BLYP predicts that a neutral N vacancy defect (VN) (next to 2 Ga and 2 In) in In$_{2}$GaN$_{3}$ (space group C222$_{1}$) (24-atom host supercell, chemical potentials taken from the elemental phases) (remark: doubtful: it includes the strain energy of another functional's geometry) has a ΔE$_{f}$ of 1.61 eV.

r²SCAN gives a neutral O vacancy defect (VO) (next to 1 Ru and 1 Ta) in Ba$_{2}$TaRuO$_{6}$ (space group P4/mmm) (30-atom host supercell, chemical potentials taken from the elemental phases) a ΔE$_{f}$ of 4.95 eV.

SOGGA predicts that neutral antisite Sb on the As sublattice (SbAs) (site 3 of 3) in Ga$_{3}$As$_{2}$Sb (space group P$\bar{4}$m2) (24-atom host supercell, chemical potentials taken from the elemental phases) has a ΔE$_{f}$ of 0.51 eV.

GGA-PBEsol gives a neutral Au-on-Al antisite (next to 2 Al) in La3AuAl3 (space group C2/m) (42-atom cell, from the pure elements) a ΔE$_{f}$ of -0.64 eV.

GGA-PBEsol gives a neutral H interstitial in ScSeS (space group C2/m) (36-atom cell, from the pure elements) a ΔE$_{f}$ of 0.58 eV.

HSE gives a neutral As-on-Sb antisite in Al5P2AsSb2 (space group Imm2) (70-atom cell, from the pure elements) a ΔE$_{f}$ of -0.78 eV.

mBEEF gives neutral antisite Pt on the Ni sublattice in NiPtCoSi3 (space group R3m) (24-atom supercell, referenced to the pure elements) (remark: doubtful: it includes the strain energy of another functional's geometry) a ΔE$_{f}$ of -0.48 eV.

GGA-PBEsol gives the neutral O interstitial ($\mathrm{O_{i}}$) in ScTeS (space group Cmcm) (36-atom host supercell, chemical potentials taken from the elemental phases) a ΔE$_{f}$ of -2.05 eV.

r2SCAN+D3(BJ) gives a neutral Se vacancy defect (VSe) (site 3 of 4) in TaW$_{3}$Se$_{8}$ (space group Pmm2) (24-atom host supercell, chemical potentials taken from the elemental phases) a ΔE$_{f}$ of 2.97 eV.

WC gives neutral antisite As on the Ga sublattice (AsGa) in InGa$_{2}$AlAs$_{4}$ (space group C2/m) (32-atom host supercell, chemical potentials taken from the elemental phases) (remark: doubtful: it includes the strain energy of another functional's geometry) a ΔE$_{f}$ of 0.59 eV.

r²SCAN gives a neutral N vacancy defect (VN) (site 2 of 4) in Ti$_{5}$NbC$_{2}$N$_{4}$ (space group P3m1) (48-atom host supercell, chemical potentials taken from the elemental phases) a ΔE$_{f}$ of 2.13 eV.

HSE gives a neutral Se vacancy defect (VSe) (site 2 of 7) in W$_{3}$MoSSe$_{7}$ (space group Pm) (24-atom host supercell, chemical potentials taken from the elemental phases) (remark: doubtful: it includes the strain energy of another functional's geometry) a ΔE$_{f}$ of 3.26 eV.

PET-MAD-S 1.6 (machine-learned potential) predicts that the neutral B interstitial ($\mathrm{B_{i}}$) in Ca$_{2}$Rh$_{3}$As (space group R$\bar{3}$m) (24-atom host supercell, chemical potentials taken from the elemental phases) has a ΔE$_{f}$ of 1.23 eV.

r²SCAN gives neutral antisite Al on the In sublattice (AlIn) in In$_{3}$GaAl$_{2}$N$_{6}$ (space group R3) (24-atom host supercell, chemical potentials taken from the elemental phases) a ΔE$_{f}$ of -3.30 eV.

GGA-PBEsol predicts that a neutral In vacancy defect (VIn) (site 2 of 3) in PdIn$_{6}$ (space group P4/mmm) (Pd-rich environment, 28 atoms per supercell) (remark: doubtful) has a ΔE$_{f}$ of 0.32 eV.

PET-OMat-S (machine-learned potential) gives neutral antisite S on the Te sublattice (STe) (site 1 of 4) in MgHg$_{4}$STe$_{4}$ (space group Imm2) (50-atom host supercell, chemical potentials taken from the elemental phases) a ΔE$_{f}$ of 0.13 eV.

MACE-MPA-0 (machine-learned potential) gives a neutral Ir vacancy (4-fold site) in SrIr2GaSn (space group P4/nmm) (30-atom cell, from the pure elements) a ΔE$_{f}$ of 0.50 eV.

GGA-PBEsol gives neutral interstitial Na ($\mathrm{Na_{i}}$) in Na$_{2}$Ga$_{2}$GeS$_{6}$ (space group Fdd2) (44-atom host supercell, chemical potentials taken from the elemental phases) a ΔE$_{f}$ of -0.05 eV.

r2SCAN+D3(BJ) predicts that a neutral Br vacancy (site 1 of 3) in K2CuBr3 (space group Pnma) (48-atom cell, from the pure elements) (remark: doubtful: it includes the strain energy of another functional's geometry) has a ΔE$_{f}$ of 4.27 eV.

r²SCAN gives a neutral Na vacancy defect ($\mathrm{Va_{Na}}$) (site 2 of 3) in Na$_{3}$VBr$_{6}$ (space group C2) (30-atom host supercell, chemical potentials taken from the elemental phases) a ΔE$_{f}$ of 3.83 eV.

r²SCAN predicts that a neutral Al vacancy in Ga5Al2As7 (space group Imm2) (28-atom cell, from the pure elements) has a ΔE$_{f}$ of 4.17 eV.

GGA-PBEsol predicts that a neutral Al interstitial in Ga2Al3BAs6 (space group Cm) (72-atom cell, from the pure elements) has a ΔE$_{f}$ of 1.38 eV.

OFR2 gives a neutral La interstitial in La6CN2O3 (space group C2/m) (36-atom cell, from the pure elements) (remark: doubtful: it includes the strain energy of another functional's geometry) a ΔE$_{f}$ of 4.92 eV.

GGA-PBEsol predicts that neutral antisite In on the Al sublattice (InAl) (site 2 of 2) in Sc$_{4}$InAl$_{2}$N$_{7}$ (space group Cm) (42-atom host supercell, chemical potentials taken from the elemental phases) has a ΔE$_{f}$ of 3.11 eV.

MACE-MPA-0 (machine-learned potential) predicts that a neutral Te vacancy defect (VTe) (next to 3 Pb and 3 Sn) in Pb$_{3}$CdSn$_{2}$Te$_{6}$ (space group Pm) (24-atom host supercell, chemical potentials taken from the elemental phases) has a ΔE$_{f}$ of 1.62 eV.

MACE-MPA-0 (machine-learned potential) gives a neutral Al vacancy defect (VAl) (next to 8 Al and 4 Ta) in TaCuAl$_{6}$ (space group P4/mmm) (32-atom host supercell, chemical potentials taken from the elemental phases) a ΔE$_{f}$ of 1.10 eV.

HSE gives a neutral Ga vacancy defect (VGa) in Ba$_{3}$In$_{3}$Ga$_{2}$ (space group P6$_{3}$/mmc) (32-atom host supercell, chemical potentials taken from the elemental phases) (remark: doubtful: it includes the strain energy of another functional's geometry) a ΔE$_{f}$ of 1.14 eV.

HSE predicts that a neutral Ta vacancy in Li3TaO4 (space group C2/m) (48-atom cell, from the pure elements) (remark: doubtful: it includes the strain energy of another functional's geometry) has a ΔE$_{f}$ of 18.57 eV.

SG4 gives a neutral N vacancy (site 3 of 4) in Ga3Al3N4P2 (space group P3m1) (36-atom cell, from the pure elements) (remark: doubtful: it includes the strain energy of another functional's geometry) a ΔE$_{f}$ of 3.56 eV.

HSE predicts that a neutral Sc vacancy defect (VSc) (next to 1 As and 5 S) in Sc$_{4}$AsS$_{3}$ (space group I4/mmm) (32-atom host supercell, chemical potentials taken from the elemental phases) (remark: doubtful: it includes the strain energy of another functional's geometry) has a ΔE$_{f}$ of 1.13 eV.

GAM predicts that a neutral Nb vacancy defect (VNb) in TiNbCSn (space group P$\bar{3}$m1) (32-atom host supercell, chemical potentials taken from the elemental phases) (remark: doubtful: it includes the strain energy of another functional's geometry) has a ΔE$_{f}$ of 3.02 eV.

r²SCAN gives a neutral N vacancy defect (VN) in NbMoN$_{2}$ (space group P$\bar{6}$m2) (36-atom host supercell, chemical potentials taken from the elemental phases) a ΔE$_{f}$ of 1.86 eV.